Calculated properties

IrCoZnO$_{6}$ in P-31c, trigonal
functional: r2SCAN+U
field gradient Vzz (Co): -0.44 ×10²¹ V/m²

PtHgCs$_{2}$Cl$_{6}$ in I4/mmm, tetragonal
functional: r2SCAN+rVV10
field gradient Vzz (Hg): -51.1 ×10²¹ V/m²
field gradient's asymmetry (Hg): 0.00
quadrupole coupling size (Hg): 479 MHz
highest NQR line (Hg): 239 MHz

Zn$_{3}$AuCo$_{2}$ in Cmmm, orthorhombic
functional: r²SCAN
field gradient Vzz (Co): 1.68 ×10²¹ V/m²
highest NQR line (Co): 3.28 MHz
field gradient Vzz (Au): 19.3 ×10²¹ V/m²
field gradient's asymmetry (Au): 0.20

PtHgCuO$_{4}$ in Imma, orthorhombic
functional: r2SCAN+U
field gradient Vzz (Hg): -8.90 ×10²¹ V/m²
field gradient's asymmetry (Hg): 0.92

Au$_{2}$PtPd$_{3}$ in P4/mmm, tetragonal
functional: r²SCAN
field gradient Vzz (Pt): 0.40 ×10²¹ V/m²
field gradient's asymmetry (Pt): 0.00
field gradient Vzz (Au): 0.44 ×10²¹ V/m²
field gradient's asymmetry (Au): 0.00
quadrupole coupling size (Au): 5.88 MHz
highest NQR line (Au): 2.94 MHz

ZnAu$_{2}$AgSr in I-4m2, tetragonal
functional: r²SCAN
field gradient Vzz (Au): -21.5 ×10²¹ V/m²
field gradient's asymmetry (Au): 0.15
quadrupole coupling size (Au): 284 MHz
highest NQR line (Au): 143 MHz

IrMn$_{3}$Ta$_{2}$ in R-3m, rhombohedral
functional: r²SCAN
field gradient Vzz (Ir): -7.01 ×10²¹ V/m²
field gradient's asymmetry (Ir): 0.11
quadrupole coupling size (Ir): 138 MHz
highest NQR line (Ir): 69.3 MHz

Ca6Pt2Au in Immm
functional: r²SCAN
field gradient Vzz (Pt): -1.32 ×10²¹ V/m²
field gradient's asymmetry (Pt): 0.56
field gradient Vzz (Au): 2.56 ×10²¹ V/m²
field gradient's asymmetry (Au): 0.13
quadrupole coupling size (Au): 33.8 MHz
highest NQR line (Au): 16.9 MHz

AuCuRhMg$_{3}$Y$_{3}$ in P-6, hexagonal
functional: r²SCAN
field gradient Vzz (Au): 17.5 ×10²¹ V/m²
field gradient's asymmetry (Au): 0.00
quadrupole coupling size (Au): 232 MHz
highest NQR line (Au): 116 MHz

In$_{2}$PtY$_{8}$ in C2/m, monoclinic
functional: r²SCAN
field gradient Vzz (Pt): -7.57 ×10²¹ V/m²
field gradient's asymmetry (Pt): 0.79

MnCuFrF$_{6}$ in P-1, triclinic
functional: r2SCAN+U
field gradient Vzz (Fr): 4.36 ×10²¹ V/m²
field gradient's asymmetry (Fr): 0.53

PtIrRh in P3m1, trigonal
functional: r²SCAN
field gradient Vzz (Pt): 2.69 ×10²¹ V/m²
field gradient's asymmetry (Pt): 0.00

AuSc$_{2}$YN in P4/mmm, tetragonal
functional: r²SCAN
field gradient Vzz (Au): -11.7 ×10²¹ V/m²
field gradient's asymmetry (Au): 0.00
quadrupole coupling size (Au): 155 MHz
highest NQR line (Au): 77.4 MHz

Ni2PtGe in P4/mmm
functional: r²SCAN
field gradient Vzz (Pt): -23.6 ×10²¹ V/m²
field gradient's asymmetry (Pt): 0.00

Au2Zn4Ga in C2/m
functional: r²SCAN
field gradient Vzz (Au): -14.2 ×10²¹ V/m²
field gradient's asymmetry (Au): 0.78
quadrupole coupling size (Au): 188 MHz
highest NQR line (Au): 103 MHz

ZnAuPtMn in I-4m2, tetragonal
functional: r²SCAN
field gradient Vzz (Pt): -5.89 ×10²¹ V/m²
field gradient's asymmetry (Pt): 0.33
field gradient Vzz (Au): -14.5 ×10²¹ V/m²
field gradient's asymmetry (Au): 0.15
quadrupole coupling size (Au): 192 MHz
highest NQR line (Au): 96.4 MHz

Sn$_{2}$PtPdSr in I-4m2, tetragonal
functional: r²SCAN
field gradient Vzz (Pt): 2.14 ×10²¹ V/m²
field gradient's asymmetry (Pt): 0.00

Sr2IrCu3Ge4 in P-4m2
functional: r²SCAN
field gradient Vzz (Ir): -6.08 ×10²¹ V/m²
field gradient's asymmetry (Ir): 0.00

Au$_{2}$Pd$_{3}$Mg in P-62m, hexagonal
functional: r²SCAN
field gradient Vzz (Au): -10.8 ×10²¹ V/m²
field gradient's asymmetry (Au): 0.00
quadrupole coupling size (Au): 143 MHz
highest NQR line (Au): 71.4 MHz

Ga$_{9}$Pt$_{4}$Sc$_{11}$ in Cmmm, orthorhombic
functional: r²SCAN
field gradient Vzz (Pt): 31.2 ×10²¹ V/m²
field gradient's asymmetry (Pt): 0.69

Ir$_{2}$Ni$_{6}$Si in C2/m, monoclinic
functional: r²SCAN
field gradient Vzz (Ir): -11.7 ×10²¹ V/m²
field gradient's asymmetry (Ir): 0.06
quadrupole coupling size (Ir): 231 MHz
highest NQR line (Ir): 115 MHz

PtNi$_{8}$Co$_{4}$ in C2/m, monoclinic
functional: r²SCAN
field gradient Vzz (Pt): 3.52 ×10²¹ V/m²
field gradient's asymmetry (Pt): 0.34

HfPd6Au in P4/mmm
functional: r²SCAN
field gradient Vzz (Hf): -9.03 ×10²¹ V/m²
quadrupole coupling size (Hf): 736 MHz
highest NQR line (Hf): 158 MHz
field gradient Vzz (Au): 1.69 ×10²¹ V/m²
field gradient's asymmetry (Au): 0.00

TlOsP$_{2}$O$_{8}$ in P-3, trigonal
functional: r²SCAN
field gradient Vzz (Os): -4.05 ×10²¹ V/m²
field gradient's asymmetry (Os): 0.32
quadrupole coupling size (Os): 84.2 MHz
highest NQR line (Os): 42.8 MHz